Calculated properties

Within MACE-MPA-0 (machine-learned potential), cubic intermetallic TiNb3Co8Al4 [Pm-3m] is found to have a formation energy of -0.46 eV/atom.

Within PBEsol, cubic La6AlCrO2 (lanthanum aluminum chromium oxide) [Fm-3m] is found to have a formation energy of -1.13 eV/atom.

Within LAK, TiPdGe [P-62m] (remark: doubtful: it includes the strain energy of another functional's geometry) is found to have a formation energy of -0.58 eV/atom.

orthorhombic Cs4CdFeF8 (cesium cadmium iron fluoride) [Cmmm] was studied in PBEsol, where its formation energy equals -2.46 eV/atom.

hexagonal dihafnium selenide [P63/mmc] was studied in optB88-vdW (remark: doubtful: it includes the strain energy of another functional's geometry), where its formation energy equals -0.84 eV/atom.

Within LDA, MgZn3S2Te2 [Pm] is found to have a formation energy of -0.69 eV/atom.

Within r2SCAN+SOC, tetragonal intermetallic Pd4Au4Ag [I4/mmm] (remark: doubtful: it includes the strain energy of another functional's geometry) is found to have a formation energy of -0.11 eV/atom.

orthorhombic In2AlGa5Sb2As6 [Fmm2] was studied in PBEsol, where its formation energy equals -0.22 eV/atom.